Computed values

formula, space group, case, experiment, method, remark, result
cubic RbNbF3, "Pm-3m, #221", pressurized to 8 GPa, -, PBEsol, -, DOS near E_F (about ±0.2 eV) 1.061 states/eV per atom
monoclinic Pt4SiGe3, "Pm, #6", "under biaxial strain of +1% in the (100) plane, other dimensions fixed", -, PBEsol, -, theoretical bandgap energy 0.00 eV
trigonal In4Te2SeS, "P3m1, #156", -, -, MACE-MPA-0+D3(BJ) (machine-learned potential), -, lowest zone-centre optic mode frequency (negative when imaginary) 14.62 cm^-1
trigonal Ga3B3N5As, "P3m1, #156", -, -, rev-vdW-DF2, -, DOS near E_F (about ±0.4 eV) 0.117 states/eV per atom
rhombohedral LaVO3, "R-3c, #167", strained +1.5% in shear between [11-20] and [1-100], "unstrained LaVO3 (phase not stated): ordered moment = 1.3 μB (for V, C-type antiferromagnetic phase, approximate)", AM05, -, DOS near E_F (about ±0.2 eV) 0.570 states/eV per atom; electron spin polarization in an energy window around E_F 89.91 %; max. atomic spin moment m_s 1.659 Bohr magnetons
monoclinic KCoZr2F11, "C2/m, #12", -, -, PBE+U, -, max. atomic spin moment m_s 2.820 Bohr magnetons
orthorhombic HfTi2O6, "C222, #21", pressurized to 2 GPa, -, PBE, -, atomic volume 21.0 Å³ per atom
tetragonal CrMnSbO6, "P4_2nm, #102", -, -, r²SCAN, -, "theoretical lowest unoccupied minus highest occupied band energy on the Brillouin-zone sampling grid (can exceed the band gap, 0 if smaller than 0.1 eV) 0.55 eV"
rhombohedral ReCl6, "R-3, #148", pressurized to 2 GPa, -, r²SCAN+rVV10, -, DOS near E_F (about ±0.2 eV) 0.446 states/eV per atom; electron spin polarization in an energy window around E_F 99.68 %; max. atomic spin moment m_s 0.936 Bohr magnetons
V3Ge, Pm-3m, on the lattice of Nb3Ge, -, PBEsol, -, average distance from each atom to its closest neighbor 2.865 Å; average of the 12 shortest interatomic distances from the V site 2.865 Å
grattarolaite (Fe3PO7), -, ε_biax = +2.4% in the (0001) plane, -, LDA, not the ground state, theoretical bandgap energy 0.48 eV
trigonal Y2CdSe4, "P3m1, #156", pressurized to 1.5 GPa, -, SevenNet-0 (machine-learned potential), -, lowest zone-centre optic mode frequency (negative when imaginary) -30.29 cm^-1